Computed values

PBE predicts that CuCo(11-20) surface [No. 187] (7.4 Å thick film) has a DOS within ~0.2 eV of E_F of 1.019 states/eV per atom and a maximum site-projected spin moment of 1.795 μ_B.
PBEsol gives WHfN2O2(0 1 0) surface [No. 7] (5.0 Å thick film) a mean nearest-neighbour distance of 1.901 Å, a slab thickness d between the centres of the outermost atoms of 4.482 Å and a minimum interatomic distance of 1.765 Å.
LDA predicts that the (110) surface of CoPd2Ni [Pmmm] (4.3 Å film) has a DOS within ~0.2 eV of E_F of 1.455 states/eV per atom, a spin polarization around the Fermi energy of -75.93 % and a maximum site-projected spin moment of 1.922 μ_B.
PBEsol predicts that ZnSiAsBi(11-20) surface [No. 160] (8.3 Å thick film) has a surface formation energy of 0.58 J/m2.
EAM (force field) gives L12 AlZr3(1 1 1) surface (10.1 Å thick film) a surface formation energy of 1.19 J/m2.
PBE+D3(BJ) gives an isolated sheet of Ni3CuI8 [No. 12] (1 monolayer) a magnetic moment per atom of 0.49 μB/atom.
PBEsol gives GaScO3(0 0 1) surface [No. 62] (5.0 Å thick film) an electron affinity (EA) of 3.63 eV.
PBEsol predicts that MgCaO4(0 0 1) surface [No. 14] (10.3 Å thick film) has an ionisation energy of 4.58 eV.